crystal	symmetry	system	theory	remark	binding energy of the solute–vacancy pair (positive values mean binding) [eV]
PtAl2	Fm-3m	Co migration by the vacancy mechanism, on Al's site, paired with a vacancy of Al	optB86b-vdW on r2SCAN geometries	not checked against measurements	0.28
hexagonal NbB2	P6/mmm	vacancy-mediated migration of Be, Nb-site substitutional–vacancy pair, vacancy also on the Nb site	PBEsol on r2SCAN geometries	not checked against measurements	0.32
TiB2	P6/mmm	Y migration by the vacancy mechanism, on Ti's site, paired with a vacancy of Ti	r2SCAN meta-GGA	not checked against measurements; may not be converged with the cell's size	-0.13
cubic Ni3Si	Pm-3m	vacancy-mediated migration of Ta, Ni-site substitutional–vacancy pair, vacancy also on the Ni site	optB86b-vdW on r2SCAN geometries	not checked against measurements	0.28
tetragonal WSi2	I4/mmm	vacancy-mediated migration of Ga, Si-site substitutional–vacancy pair, vacancy also on the Si site	r2SCAN meta-GGA	not checked against measurements; may not be converged with the cell's size	-0.19
trigonal Ta2C	P-3m1	vacancy-mediated migration of vanadium, Ta-site substitutional–vacancy pair, vacancy also on the Ta site	r2SCAN meta-GGA	not checked against measurements	0.10
Ta2AlC	P63/mmc	Ca migration by the vacancy mechanism, starting from Ca on Al's site and a vacancy of Al, whose lowest pair has Ca moved to Ta's site	PBEsol on r2SCAN geometries	not checked against measurements; the host rearranges differently round the pair and the lone vacancy	-0.08
TiAlN2	I41/amd	Fe migration by the vacancy mechanism, an ordered alloy, on N's site, paired with a vacancy of N	r2SCAN meta-GGA	not checked against measurements	1.23
trigonal Ni2Al3	P-3m1	vacancy-mediated migration of Nb, Ni-site substitutional–vacancy pair, vacancy also on the Ni site	PBEsol on r2SCAN geometries	not checked against measurements; may not be converged with the cell's size	1.45
cubic RuSi	Pm-3m	vacancy-mediated migration of Pt, Si-site substitutional–vacancy pair, vacancy also on the Si site	RPBE on r2SCAN geometries	not checked against measurements	0.01
cubic RhAl	Pm-3m	vacancy-mediated migration of Bi, Al-site substitutional–vacancy pair, vacancy also on the Al site	optB86b-vdW on r2SCAN geometries	not checked against measurements	0.78
tetragonal IrO2	P4_2/mnm	vacancy-mediated migration of Si, Ir-site substitutional–vacancy pair, vacancy also on the Ir site	PBEsol on r2SCAN geometries	not checked against measurements	0.01
cubic IrAl	Pm-3m	vacancy-mediated migration of Sb, Ir-site substitutional–vacancy pair, vacancy also on the Ir site	PBEsol on r2SCAN geometries	not checked against measurements; may not be converged with the cell's size	0.31
MoP	P-6m2	Li migration by the vacancy mechanism, on Mo's site, paired with a vacancy of Mo	r2SCAN meta-GGA	not checked against measurements; a structure wasn't relaxed in its final electronic state	0.13
Ti5Si3	P63/mcm	Fe migration by the vacancy mechanism, on Ti's site, paired with a vacancy of Ti	r2SCAN meta-GGA	not checked against measurements	0.03